Computed values

Task: estimate the r2SCAN result for an In atom (bonded to 5 O; 3.16 Å from the defect) at an O vacancy (charge +2; the missing O was bonded to 3 In; nearest metals In at 2.1 Å, In at 2.2 Å, In at 2.2 Å, Zn at 3.0 Å and In at 3.2 Å) in amorphous InGaZnO4 (remark: such values missed their lab check, which had only other elements; a learned potential made the glass).
Answer: C_Q(¹¹⁵In) 191 MHz and EFG asymmetry parameter η 0.74